Simulation summary

We ran DFT-r2SCAN on In$_\text{Al}$ (site 1 of 3) in Al$_9$Pd$_{13}$ [#164] (1 out of 18) and found that its density of states within about 0.4 eV of the Fermi energy is 0.299 states/eV per atom.